At the PBEsol level, Na2MnSnSe4 (I-4) shows an a-axis length of 6.822 Å, a length of lattice vector c of 9.660 Å, a mass density of 3.956 g/cm3 and a mean nearest-neighbor separation of 2.587 Å.
At the AM05 level, Sc3Au2Sn3 (P-62m) shows a formation energy per atom of -0.7 eV per atom.